DFT results

With r²SCAN+rVV10, we obtain for C6H12N2Te4Sn (space group C2/c, no. 15) a formation energy from the elements of 0.01 eV/atom.
Calculations on MgNiO2 (space group P4/mmm) with WC (remark: doubtful: it includes the strain energy of another functional's geometry) yield a formation energy from the elements of -1.84 eV/atom.
Calculations on Cu5In2 (space group Cccm) with WC (remark: doubtful: it includes the strain energy of another functional's geometry) yield a formation energy from the elements of 0.02 eV/atom.
With PBEsol, we obtain for Sr4N2HBr (space group R-3m, no. 166) a formation energy from the elements of -1.07 eV/atom.
Calculations on ZnWO2 (space group R-3m, no. 166) with PBEsol yield a formation energy from the elements of -1.25 eV/atom.
With r²SCAN, we obtain for Hf2FePdP2 (space group P-4m2) a formation energy from the elements of -0.79 eV/atom.
With PET-OMat-S (machine-learned potential), we obtain for ZnCuAs (space group P6_3mc, no. 186) a formation energy from the elements of -0.05 eV/atom.
Calculations on FePS4 (space group C2/m, no. 12) with r²SCAN-L (remark: doubtful: it includes the strain energy of another functional's geometry) yield a formation energy from the elements of -0.35 eV/atom.